Computed values

At the GGA-PBEsol level, ZrMo2O8 (Pmn21) shows a lowest optical-branch frequency at the BZ center (negative for an imaginary mode) of 28.17 cm^-1, an average high-frequency dielectric constant of 3.754 and a direction-averaged n(0) of 1.937.
At the MACE-MPA-0 (machine-learned potential) level, BAl3N2P2 (P3m1, trigonal) shows a lowest optical-branch frequency at the BZ center (negative for an imaginary mode) of -504.5 cm^-1.